Computed values

r²SCAN+rVV10 gives SiMe2Cl2 adsorbed on hydroxylated monoclinic HfO2(-111), with 2.3 terminal OH and 2.3 bridging OH per nm² (undissociated, 0.76 molecules/nm²) (remark: partly dissociated, with a bond stretched by over 18%; at best metastable, as a reacted form is lower in r2SCAN+rVV10) a shortest interfacial Cl-Hf bond, adsorbate Cl to substrate Hf of 2.61 Å, a shortest interfacial Si-O bond, adsorbate Si to substrate O of 1.72 Å, a shortest O-H···Cl hydrogen bond length, from surface H to acceptor Cl of 2.33 Å, a largest adsorption-induced change in Si-Cl bond length of 0.530 Å and a largest adsorption-induced change in Si-C bond length of 0.026 Å.